Calculated properties

With HSE12s+SOC, we obtain for the tetragonal PdZrSb2(100) surface (P4/nmm, tetragonal) (6.3 Å slab) a work function of 4.55 eV.

With r²SCAN, we obtain for a substitutional aluminum impurity at the germanium site in hexagonal Zr5GeSb3 (P63/mcm, hexagonal) (1 of 4 replaced) a DOS within ~0.4 eV of E_F of 0.436 states/eV per atom.

Calculations on neutral antisite phosphorus on the arsenic sublattice in trigonal In4P3As (P3m1, trigonal) (simulation box of 32 atoms) with r²SCAN yield an average outward displacement of the defect's nearest neighbors of -0.053 angstrom and a displacement d_max of the most displaced host atom of 0.070 angstrom.

With PBEsol+DMFT, we obtain for the rhombohedral MgVN2(10-10) surface (R-3m, rhombohedral) (4.2 Å slab) a long-time d-shell moment in the paramagnet (maximum over sites) of 1.289 Bohr magnetons and a largest unscreened (instantaneous) d-shell local moment of 2.038 Bohr magnetons.

With HSE06, we obtain for the tetragonal PtTe(101) surface (P42/mmc, tetragonal) (13.6 Å slab) (remark: doubtful: it includes the strain energy of another functional's geometry) a surface energy of 0.59 J/m².

Calculations on a neutral missing yttrium atom (next to 2 Cu and 5 Pd) in orthorhombic Y4Pd3Cu (Pmm2, orthorhombic) (32 atoms per supercell, pure elements as reference) with HSE06 (remark: doubtful: it includes the strain energy of another functional's geometry) yield a formation enthalpy of 3.01 eV.

With MACE-MPA-0 (machine-learned potential), we obtain for the tetragonal Fe8Ga(110) surface (I4/mmm, tetragonal) (6.0 Å slab) a surface energy of 2.58 J/m².

With PBEsol, we obtain for a neutral N vacancy in Li14P2N6O3 (P-3) (25-atom cell) a net spin magnetization integrated over the cell of 1 Bohr magnetons and a maximum site-projected spin moment of 0.050 Bohr magnetons.

With r²SCAN+rVV10+SOC, we obtain for a substitutional arsenic impurity at the sulfur site in a sheet of Hf2TiS2Se4 (1 of 6 replaced) (remark: doubtful) a work function of 5.99 eV.

Calculations on orthorhombic TaMoS4 (Pmma, orthorhombic) with rVV10 yield a frequency of the lowest Γ-point optical mode (negative values denote imaginary frequencies) of 22.04 cm^-1.

With HSE06, we obtain for the rhombohedral Ni3Au2In2(0001) surface (R-3m, rhombohedral) (6.7 Å slab) a theoretical bandgap energy of 0.00 eV.

With PBEsol, we obtain for tetragonal InAsO4 (I41/amd, tetragonal) a formation enthalpy of -1.43 eV/atom. Measurements on InAsO4 (phase not stated) find a formation enthalpy of -233.8 kcal/mol, or -1.69 eV/atom (298 K).

Calculations on a neutral native nickel interstitial in trigonal Y3PdNiCuAl3 (P3, trigonal) (27 atoms per supercell, pure elements as reference) with r²SCAN+rVV10 yield a formation enthalpy of 1.15 eV.

With PBEsol+DMFT, we obtain for a neutral missing iron atom in cubic TaFe2Sn (Fm-3m, cubic) (simulation box of 32 atoms) (remark: not the ground state) a long-time d-shell moment in the paramagnet (maximum over sites) of 0.914 Bohr magnetons and a largest unscreened (instantaneous) d-shell local moment of 1.871 Bohr magnetons.

With r²SCAN+D3(BJ), we obtain for a neutral missing tellurium atom (site 3 of 3) in triclinic Hf2Zr2S5Te3 (P1, triclinic) (simulation box of 24 atoms) an average outward displacement of the defect's nearest neighbors of 0.002 angstrom and a displacement d_max of the most displaced host atom of 0.046 angstrom.

With PET-MAD-S 1.6 (machine-learned potential), we obtain for trigonal Au3CuIn2Sn6 (P-3m1, trigonal) an elastic stiffness coefficient c44 of 11.09 GPa, a Poisson's ratio (Hill) of 0.402, a polycrystalline longitudinal elastic wave velocity v_l of 2.907 km s⁻¹, an aggregate shear-wave velocity V_S of 1.176 km s⁻¹ and an elastic Debye temperature θ_D of 137.2 K.